Crystal  Space group  System  Method  Remark  Result  experiment
orthorhombic Cd3MgSeTe3  Pmm2, #25  +2% strain along the [010] axis, no transverse cell relaxation  r²SCAN  -  average nearest-neighbor distance 2.774 angstrom; minimum first-shell distance around Cd 2.715 angstrom; longest center-to-vertex distance in the Cd coordination polyhedron 2.847 angstrom  -
ScHBrI  P63mc  on the lattice of YHBrI  DD-PBE0  -  calculated band-gap energy 3.46 eV  -
orthorhombic Ni2GeSi  Pmc2_1, #26  -  MACE-MPA-0 (machine-learned potential)  -  mean atomic volume 12.9 Å³ per atom  -
InGa5Se6  Cm  -  HSE06+D3(BJ)  -  calculated band-gap energy 1.97 eV  -
tetragonal Cu2YMg2  I4/mmm, #139  lattice parameters set to Mg2YPd2 values  SevenNet-0 (machine-learned potential)  without LO-TO splitting  highest phonon wavenumber at q = 0 (without LO–TO splitting) 279 1/cm  -
tetragonal Zn2ZrGe  P4/mmm, #123  -  PET-MAD-S 1.6 (machine-learned potential)  without LO-TO splitting  highest phonon wavenumber at q = 0 (without LO–TO splitting) 244 1/cm  -
Lu2ZrInO  P4/mmm  on the lattice of Y2ZrInO  HSE  -  calculated band-gap energy 0.00 eV  -
Mg2Zn2S3Se  R3m  -  r²SCAN  without LO-TO splitting  highest phonon wavenumber at q = 0 (without LO–TO splitting) 387 1/cm  -
trigonal AlInP2  P3m1, #156  uniaxially strained by -0.75% along [0001]  r²SCAN  -  E(ε) − E(0) 0.609 meV atom⁻¹; uniaxial tensile stress (negative in compression) -1.120 GPa  -
rock-salt HfN  Fm-3m  +1.6% uniaxial strain along [111]  CHGNet 0.3.0 (machine-learned potential)  -  E(ε) − E(0) 1.018 meV atom⁻¹; uniaxial tensile stress (negative in compression) 1.711 GPa  -
W6IrNi  Pm-3  -  r²SCAN  -  ρ 18.58 g/cm³; average nearest-neighbor distance 2.539 angstrom; lattice constant a 4.946 angstrom; mean bond length between the W site and its 14 nearest neighbours 2.874 angstrom  -
B4P2AsSb  Amm2  -  PBEsol on HSE06 bands with spin–orbit coupling  doubtful  direction-averaged μe at 300 K 761.2 cm²/(V s); directionally averaged hole mobility at 300 K 2482 cm²/(V s)  -
trigonal NbHfSe2Te2  P-3m1, #164  lattice parameters set to HfTiSe2Te2 values  r²SCAN+D3(BJ)  without LO-TO splitting  highest phonon wavenumber at q = 0 (without LO–TO splitting) 270 1/cm  -
cubic Li3TeH  Pm-3m, #221  -  HSE  -  calculated lowest direct band-gap energy E_dir 4.565 eV  -
trigonal SnGePb6  P3m1, #156  -  HSE  -  electronic density of states near the Fermi level (within about 0.2 eV) 0.216 states/eV per atom; Hill-averaged shear modulus GH 13.71 GPa; Young's modulus E in the Hill approximation 36.13 GPa; elastic constant C11 51.58 GPa; elastic constant C12 24.30 GPa; elastic constant C13 22.55 GPa  -
monoclinic GaNaAs  C2/m, #12  [001]–[010] shear strain: +3.38%  M06-SX  -  calculated band-gap energy 0.79 eV  -
monoclinic BiAgBaS3  P2_1/m, #11  -  HSE  -  mean atomic volume 26.4 Å³ per atom  -
zinc blende gallium nitride  F-43m, #216  -3% (110) biaxial strain  GFN1-xTB (tight binding)  -  E(ε) − E(0) 15.28 meV atom⁻¹; direction-averaged in-plane stress σip (positive for tension) -6.535 GPa  -
Ti4C2SSe  P-6m2  -  HSE  -  electronic density of states near the Fermi level (within about 0.2 eV) 0.218 states/eV per atom; Hill-averaged shear modulus GH 135.8 GPa; Young's modulus E in the Hill approximation 329.0 GPa; elastic constant C11 344.5 GPa; elastic constant C12 115.2 GPa; elastic constant C13 102.9 GPa  -
In3AsS3  Cm  -  GGA-PBEsol  -  formation enthalpy -0.42 eV per atom  -
SrMgPdZn  R3m  -  BEEF-vdW  -  formation enthalpy -0.45 eV per atom  -
cubic Ag7Ir  Fm-3m, #225  -  optB86b-vdW  -  formation enthalpy 0.16 eV per atom  -
monoclinic PbRbSbBr4Cl2  C2, #5  -  HSE  -  avg. distance from Cl to its 2 NNs 2.794 angstrom; avg. distance from Br to its 2 NNs 2.929 angstrom  -
tetragonal Co5Rh4Ru  P4/mmm, #123  -  HSEsol  -  calculated band-gap energy 0.00 eV  -
orthorhombic strontium orthostannate  Cmce, #64  at 10 GPa  HSE  -  mean atomic volume 13.8 Å³ per atom  -
W2S3Te  P3m1  -  r²SCAN+D3(BJ)  -  lattice constant a 3.250 angstrom; unit-cell parameter c 12.84 angstrom; ρ 8.360 g/cm³; average nearest-neighbor distance 2.463 angstrom; minimum first-shell distance around S 2.406 angstrom; longest center-to-vertex distance in the S coordination polyhedron 2.424 angstrom  -
orthorhombic gallium(II) sulfide  Pnnm, #58  -  HSE  -  calculated lowest direct band-gap energy E_dir 3.203 eV  GaS (P63/mmc): smallest direct gap = 2.83 eV (single crystal, 298 K, peak position, possibly excitonic, reflection peak)
orthorhombic GeSi2  Imma, #74  -  PET-OMAD-S (machine-learned potential)  -  mean atomic volume 20.8 Å³ per atom  -
tetragonal FeTi2H2  I4/mmm, #139  -  r²SCAN+rVV10  -  formation enthalpy -0.38 eV per atom  -
rhombohedral WY6O12  R-3, #148  +1.5% (11-20) biaxial strain  HSE  -  calculated lowest direct band-gap energy E_dir 4.663 eV  -
tetragonal AgIrHf2  P4/mmm, #123  -  MACE-MPA-0 (machine-learned potential)  -  Hill-averaged shear modulus GH 30.17 GPa; Young's modulus E in the Hill approximation 84.91 GPa; elastic constant C11 227.0 GPa; elastic constant C12 100.0 GPa; elastic constant C13 140.6 GPa; elastic constant C33 160.0 GPa  -
monoclinic Cu3KO2  P2, #3  -  r²SCAN  without LO-TO splitting  highest phonon wavenumber at q = 0 (without LO–TO splitting) 687 1/cm  -